amorphous InGaZnO_x (In/Ga/Zn molar ratio 2/3/1), Ga atom (neighbours O at 1.87, 1.90, 1.93 and 1.97 Å; H at 1.69 Å; nearest metal Ga at 2.91 Å; 1.69 Å from the defect) at an O vacancy holding one H (charge +1; as H on metal; the missing O was bonded to 1 In and 2 Ga; nearest metals Ga at 2.0 Å, In at 2.0 Å, Ga at 2.4 Å, Ga at 3.5 Å and Zn at 3.5 Å)
functional: LAK ΔSCF on r2SCAN geometries
remark: not checked against measurements; a learned potential made the glass; without the cell's charged background, about 0.2 eV higher per unit of positive charge
core-electron binding energy shift ΔCEBE of Ga 2p from the Ga mean in the defect-free film: -0.23 eV

NH2/NH-terminated amorphous Si3N4 (4.3 NH2/nm², 4.3 NH/nm²), reaction N-H* + HfCl4 → N-HfCl3* + HCl at a full inhibitor layer of acetic acid (bound by AcOH + NH2* → C2H3O2* + NH3; 4.3 per nm²), less one molecule per cell,, 1.16 nm² cell, gas at 10 Pa
functional: transition-state theory on optB88-vdW//r2SCAN+rVV10
remark: not checked against measurements; its edge-sharing tetrahedra may be unusually reactive; one patch of a glass that a learned potential made; the slab has a lower form; with estimated vibrations
Arrhenius activation energy for reaction from the adsorbed state (250 °C): 1.52 eV
base-10 logarithm of the unimolecular rate constant from the adsorbed state in s⁻¹ at 250 °C: -1.6
log10 of the backward rate constant (s⁻¹) at 250 °C: 12.3
log10 of the probability of reaction per gas-surface collision at 250 °C: -0.1

NaAu2 (space group Fd-3m), r2SCAN structure
functional: LAK
product of bulk resistivity and electron mean free path, ρ₀λ, for constant mean free path: 15.0 ×10⁻¹⁶ Ω m²

the reaction 2 NiCp2(g) + SiH3CH3(g) → Ni2Si(s) + 4 CpH(g) + 1/2 C2H4(g)
functional: rev-vdW-DF2
remark: this method missed its lab check, putting depositions too far uphill
E_elec(products) − E_elec(reactants): -2.72 eV
ΔG at 200 °C with each gas at 1 bar: -3.59 eV
ΔG at 300 °C with each gas at 1 bar: -3.80 eV
ΔG at 400 °C with each gas at 1 bar: -4.00 eV

rutile SnO2 (space group P42/mnm), F on O's site next to a vacancy of O, charge +1, atom: O with 3 Sn at 2.04 to 2.09 Å, 2.8 Å from the defect
functional: PBEsol ΔSCF on r2SCAN geometries
remark: such values missed their lab check
O 1s core-level shift relative to the perfect crystal: 0.45 eV

cubic zinc-blende GaN with 16.7% of the cations substituted by Ca and 16.7% by Hf, stress-free, one quasi-random Ga32Ca8Hf8N48 cell
functional: DFT (PBEsol)
remark: not checked against measurements
lattice constant a: 4.686 angstrom

HfSiO4 on Si(001), mean line of the regular Hf atoms inside the amorphous HfSiO4 in a stack
functional: r2SCAN ΔSCF on HSE06 geometries
remark: one small model of the interface
difference of the Hf 4f binding energy from that of gaseous HfF4 (the solid's counted from the valence band maximum of Si, and the gas's from the vacuum level): -7.96 eV

one Mo atom on a suspended 1H-MoS2 monolayer having a single upper-face S vacancy, with 6% biaxial tensile strain, at the transition state for passing through
functional: r2SCAN+rVV10
E_def(sheet): 1.87 eV

amorphous InGaZnO4 generated with a cooling rate of 270 K/ps, O atom (bonded to 1 In and 2 Ga at 1.92 to 2.17 Å), defect-free, quenched sample 8
functional: HSE06 on r2SCAN geometries
remark: such values missed their lab check; a learned potential made the glass
nuclear quadrupole coupling constant C_Q of ¹⁷O: 3.24 MHz

abstraction reaction SiH2Cl2 + NH2 → SiHCl2 + NH3 in the gas phase
functional: transition-state theory with Eckart tunneling on PW6B95-D3(BJ)//ωB97X-D3(BJ)
base-10 logarithm of the limiting high-pressure rate constant k_∞ in cm³ molecule⁻¹ s⁻¹ at 100 °C: -13.6
base-10 logarithm of the limiting high-pressure rate constant k_∞ in cm³ molecule⁻¹ s⁻¹ at 200 °C: -13.4
base-10 logarithm of the limiting high-pressure rate constant k_∞ in cm³ molecule⁻¹ s⁻¹ at 300 °C: -13.2
base-10 logarithm of the limiting high-pressure rate constant k_∞ in cm³ molecule⁻¹ s⁻¹ at 400 °C: -13.1

monoclinic ZrO2 (space group P21/c), N on O's site, charge 0, spin 1/2, on the O site with 3 Zr at a mean 2.09 Å, about C1 symmetry, nucleus: O with 3 Zr at 2.05 to 2.15 Å, 2.83 Å from the atom with the most spin
functional: r2SCAN on HSE06 geometries
remark: this charge is never the stable one; the sign means little, as η is near 1
e²qQ/h for ¹⁷O: -0.39 MHz

AlSb, V_Sb, charge +3, no free-carrier scattering, 1e20 defects/cm³
functional: PBEsol (partly with r2SCAN force constants) + T-matrix and Boltzmann transport
remark: the same calculation in r2SCAN missed its lab check on dopants that give free carriers; the defect's scattering is probably a little low; a lower structure may have been missed; this charge state may not be the stable one
mean phonon-defect scattering rate τ⁻¹ at a frequency of 0.5 THz: 1.0 ns⁻¹
mean phonon-defect scattering rate τ⁻¹ at a frequency of 1 THz: 21 ns⁻¹
mean phonon-defect scattering rate τ⁻¹ at a frequency of 1.5 THz: 160 ns⁻¹
mean phonon-defect scattering rate τ⁻¹ at a frequency of 2 THz: 120 ns⁻¹
mean phonon-defect scattering rate τ⁻¹ at a frequency of 3 THz: 100 ns⁻¹

amorphous form of Ga2O3, Ga atom (bonded to 5 O; to 4 O without the defect; 3.87 Å from the defect) at an O vacancy holding one H (charge -1; as H on metal; the missing O was bonded to 3 Ga; nearest metals Ga at 1.6 Å, Ga at 1.9 Å, Ga at 2.4 Å, Ga at 3.2 Å and Ga at 3.5 Å)
functional: LAK on r2SCAN geometries
remark: such values missed their lab check; a learned potential made the glass; metals trap two of the electrons, and in HSE06 such forms are almost never as stable as charge +1
⁷¹Ga quadrupolar coupling constant C_Q: 11.5 MHz

gas-phase electron-impact dissociative ionization TiF(OH)3 + e⁻ → OH⁺ + TiF(OH)2 + 2e⁻
functional: B2GP-PLYP-D3(BJ)//ωB97X-D3(BJ)
remark: not checked against measurements
thermochemical threshold at 0 K: 17.47 eV

one aluminum atom incorporated on the nickel sublattice of NiSi2 at 0.7 Å below the silicon-terminated (111) face
functional: rev-vdW-DF2
vertical offset of Al above the highest atoms of the clean substrate: 0.08 angstrom
distance of Al from the ideal lattice position: 0.80 angstrom
nearest Al–Si separation: 2.49 angstrom
Al Bader charge: 1.58 e
max. host atom displacement: 0.38 angstrom

the reaction Al(CH3CH(CH2)CH3)Cl* → Al(CH3CH(CH2)CH3)* + Cl* on Al-terminated Al3Ti(110)
functional: rev-vdW-DF2
remark: this method puts whole depositions too far uphill
energy change of the surface reaction, each species adsorbed on its own: 0.26 eV